When the fcc Cu(111) / Ti-terminated Mn5Si3-type Ti5Si3(10-10) junction (stack order bottom → top, 20:3 coincidence-lattice match, strained by at most 1.8%, twist angle 3° between consecutive crystals' close-packed rows) is calculated with DFT (r2SCAN) (remark: an idealized interface), the vertical spacing between the top Cu plane and the bottom Ti$_5$Si$_3$ plane is 2.17 Å, the minimum Cu–Si distance across the lower Cu/upper Ti$_5$Si$_3$ interface is 2.42 Å and the minimum Cu–Ti distance across the lower Cu/upper Ti$_5$Si$_3$ interface is 2.41 Å. When the B20 CoSi(001) / 4 atomic planes of rock-salt TiN(001) / B20 CoSi(001) junction (bottom-up layer order, 1:2:1 surface meshes in the common cell, largest strain 2.4%, in-plane misorientation of close-packed rows 23° between layers 1 and 2 and 23° between layers 2 and 3) is calculated with DFT (r2SCAN) (remark: an idealized interface), the interlayer distance between the lower CoSi and TiN is 2.37 Å, the nearest-neighbor Si-N distance (shortest) across the lower TiN/CoSi interface is 1.94 Å, the nearest-neighbor Si-Ti distance (shortest) across the lower TiN/CoSi interface is 2.58 Å, the nearest-neighbor Co-N distance (shortest) across the lower TiN/CoSi interface is 1.98 Å and the nearest-neighbor Co-Ti distance (shortest) across the lower TiN/CoSi interface is 2.53 Å.